Calculations on Zr2MoIr (space group Fm-3m) with DFT (r2SCAN) yield a volume-normalised absorption cross-section of a small spherical particle in water over 400–700 nm of 8.8 μm²/μm³ and a volume-normalised absorption cross-section of a small spherical particle in water over 700–1350 nm of 4.9 μm²/μm³.
Calculations on TlFePuO$_{6}$ (space group C2/c, no. 15) with r²SCAN+U yield a Tl-site V$_{zz}$ of -44.6 ×10²¹ V/m², a Tl-site field-gradient asymmetry parameter of 0.11, a Fe-site V$_{zz}$ of 2.61 ×10²¹ V/m² and a Fe-site field-gradient asymmetry parameter of 0.03.
With r²SCAN+rVV10, we obtain for RbCeHgSe$_{3}$ (space group Cmcm, no. 63) a mean energy of the filled mercury 5d states measured from the valence band edge of -7.81 eV, a 4p-projected electron count per Se site in the occupied bands of 4.8 and a mean energy of the filled selenium 4p states measured from the valence band edge of -2.72 eV.
With DFT (r2SCAN), we obtain for barium aluminosilicate (space group P-3m1, no. 164) an ab-plane effective electron mass of 0.59 m₀ and an effective mass of electrons along the crystallographic c axis of 0.57 m₀.
Calculations on NiRh$_{4}$Zn$_{5}$ (space group P4/mmm, no. 123) with DFT (r2SCAN) yield a reflectivity for light of wavelength 450 nm of 50 %, a reflectivity for light of wavelength 550 nm of 52 %, a reflectivity for light of wavelength 633 nm of 52 % and a reflectivity for light of wavelength 650 nm of 53 %.
Calculations on CaYPdGa (space group F-43m, no. 216) with DFT (r2SCAN) yield an unscreened Drude plasma energy of 5.63 eV, a first (lowest) plasmon energy of 11.68 eV, an opaque-surface solar absorptance α$_{sol}$ of 41 %, a visible transmittance T$_{vis}$ at a film thickness of 10 nm of 50 % and an average interband contribution to Im(ε) in the 800–2500 nm range of 8.6.
Calculations on CuAu$_{3}$GaAl (space group P2$_{1}$/m, no. 11) with DFT (r2SCAN) yield an electronic DOS at the Fermi energy of 0.24 per eV per atom.
With DFT (r2SCAN), we obtain for HfTiCu$_{4}$ (space group Cmmm, no. 65) a smallest copper–copper separation d$_{min}$ of 2.54 angstrom, a Ti–Cu nearest-neighbor distance of 2.65 angstrom and a Hf–Cu nearest-neighbor distance of 2.68 angstrom.